Simulation summary

- hexagonal Al<sub>3</sub>Cu<sub>2</sub>La in P6/mmm, no. 191: DFT (r2SCAN) density 5.45 g/cm³, energy above competing phases -13 meV/atom, cohesive energy 4.23 eV/atom, states at Fermi level 0.30 per eV per atom
- AlTiO3 in C2: r²SCAN+U shear modulus 106 GPa, Young's modulus 273 GPa
- Ga2Al3SeI9 in P1: hybrid DFT (HSE06) computed least direct gap 4.05 eV
- orthorhombic VTi<sub>2</sub>O<sub>4</sub> in Fdd2, no. 43: r²SCAN+U largest atomic moment 2.00 μB, magnetisation 0.16 T, lead of parallel spins over the best other order 3 meV per magnetic atom
- cubic Si<sub>11</sub>As<sub>4</sub> in F-43m, no. 216: r²SCANh computed band gap 1.15 eV
- triclinic Sn<sub>4</sub>Rb<sub>2</sub>TeCl<sub>8</sub> in P-1, no. 2: HSEsol volume 34.5 Å³ per atom
- trigonal NiAg<sub>6</sub>Ge<sub>2</sub>O<sub>6</sub> in P-31m, no. 162: r²SCAN, from the optical spectrum plasma energy of the free electrons 4.59 eV
- As3Se2 in R-3m: r²SCAN with the coupling to phonons (remark: relaxed again to a c axis 11% longer than its try's) Sommerfeld coefficient γ in r2SCAN, with any correction for spin-orbit coupling 6.73 mJ/(mol K²)